With r2SCAN, we obtain for ordered Hf0.5Zr0.5B2 (Pmmm, no. 47) an interband imaginary permittivity ε″ at 3 eV of 14 and an interband imaginary permittivity ε″ at 5 eV of 8.0.

With r2SCAN, we obtain for BaAuSn3 (I4mm, no. 107) an interband imaginary permittivity ε″ at 3 eV of 17 and an interband imaginary permittivity ε″ at 5 eV of 4.9.

With r2SCAN, we obtain for Ni3Zn2In (P4/mmm) an interband imaginary permittivity ε″ at 3 eV of 7.1 and an interband imaginary permittivity ε″ at 5 eV of 7.4.

Calculations on LaMgPd (P-62m, no. 189) with r2SCAN yield an interband imaginary permittivity ε″ at 0.5 eV of 94, an interband imaginary permittivity ε″ at 0.75 eV of 53, an interband imaginary permittivity ε″ at 1 eV of 33, an interband imaginary permittivity ε″ at 1.25 eV of 22, an interband imaginary permittivity ε″ at 1.5 eV of 23 and an interband imaginary permittivity ε″ at 2 eV of 13.

With r2SCAN, we obtain for RuAl12 (Im-3, no. 204) an interband imaginary permittivity ε″ at 0.5 eV of 63, an interband imaginary permittivity ε″ at 0.75 eV of 53, an interband imaginary permittivity ε″ at 1 eV of 60, an interband imaginary permittivity ε″ at 1.25 eV of 70, an interband imaginary permittivity ε″ at 1.5 eV of 57 and an interband imaginary permittivity ε″ at 2 eV of 46.

Calculations on Y2PdZn3Ga4 (P-4m2, no. 115) with r2SCAN yield an interband imaginary permittivity ε″ at 0.5 eV of 53, an interband imaginary permittivity ε″ at 0.75 eV of 38, an interband imaginary permittivity ε″ at 1 eV of 32, an interband imaginary permittivity ε″ at 1.25 eV of 24, an interband imaginary permittivity ε″ at 1.5 eV of 23 and an interband imaginary permittivity ε″ at 2 eV of 21.

With r2SCAN, we obtain for Ca2Pd3Bi (R-3m, no. 166) an interband imaginary permittivity ε″ at 0.5 eV of 65, an interband imaginary permittivity ε″ at 0.75 eV of 50, an interband imaginary permittivity ε″ at 1 eV of 42, an interband imaginary permittivity ε″ at 1.25 eV of 23, an interband imaginary permittivity ε″ at 1.5 eV of 14 and an interband imaginary permittivity ε″ at 2 eV of 12.

Calculations on Ca3Pd3Cu (Cmcm, no. 63) with r2SCAN yield an interband imaginary permittivity ε″ at 3 eV of 7.6 and an interband imaginary permittivity ε″ at 5 eV of 4.8.

Calculations on Ti3Ir (Fm-3m) with r2SCAN yield an interband imaginary permittivity ε″ at 0.5 eV of 52, an interband imaginary permittivity ε″ at 0.75 eV of 49, an interband imaginary permittivity ε″ at 1 eV of 38, an interband imaginary permittivity ε″ at 1.25 eV of 42, an interband imaginary permittivity ε″ at 1.5 eV of 32 and an interband imaginary permittivity ε″ at 2 eV of 26.

With r2SCAN, we obtain for BaAg6Se4 (I4/mmm, no. 139) an interband imaginary permittivity ε″ at 3 eV of 5.7 and an interband imaginary permittivity ε″ at 5 eV of 7.5.

With r2SCAN, we obtain for YCo2Al5 (Immm, no. 71) an interband imaginary permittivity ε″ at 0.5 eV of 56, an interband imaginary permittivity ε″ at 0.75 eV of 46, an interband imaginary permittivity ε″ at 1 eV of 30, an interband imaginary permittivity ε″ at 1.25 eV of 22, an interband imaginary permittivity ε″ at 1.5 eV of 18 and an interband imaginary permittivity ε″ at 2 eV of 19.

With r2SCAN, we obtain for YPd2Al (R-3m) an interband imaginary permittivity ε″ at 3 eV of 7.6 and an interband imaginary permittivity ε″ at 5 eV of 6.4.